1. MgSn₂VO₆ in R3: r²SCAN+U largest atomic moment 2.25 μB, magnetisation 0.00 T, lead of parallel spins over the best other order -2 meV per magnetic atom
2. RbCeHgO₃ in Imm2: r2SCAN meta-GGA (remark: the magnetic order is undecided) largest atomic moment 0.09 μB, magnetisation 0.00 T, size of the spin polarisation at Fermi level 1 %
3. Hf₆Ti₂₀FeC₂₇ in Fm3̄m: r2SCAN meta-GGA largest atomic moment 2.29 μB, magnetisation 0.05 T, size of the spin polarisation at Fermi level 19 %, lead of parallel spins over the best other order 10 meV per magnetic atom
4. RuSi2O6 in P-31m: r2SCAN meta-GGA (remark: the magnetic order is undecided) largest atomic moment 1.12 μB, magnetisation 0.00 T
5. KLaNiN₂ in Pmmn: r2SCAN meta-GGA (remark: the magnetic order is undecided) largest atomic moment 0.17 μB, magnetisation 0.00 T, size of the spin polarisation at Fermi level 0.00 %, lead of parallel spins over the best other order -2 meV per magnetic atom
6. Ba₂In₂SnN₄ in P1̄: r2SCAN meta-GGA (remark: the magnetic order is undecided) largest atomic moment 0.08 μB, magnetisation 0.01 T, size of the spin polarisation at Fermi level 4 %
7. LaThFe₄Ge₃Si in Amm2: r2SCAN meta-GGA (remark: the magnetic order is undecided) largest atomic moment 2.58 μB, magnetisation 0.00 T, size of the spin polarisation at Fermi level 0.00 %, lead of parallel spins over the best other order -1.2 meV per magnetic atom
8. FeNi7 in P-6m2: r2SCAN meta-GGA largest atomic moment 3.16 μB, magnetisation 1.11 T, size of the spin polarisation at Fermi level 79 %, lead of parallel spins over the best other order 66 meV per magnetic atom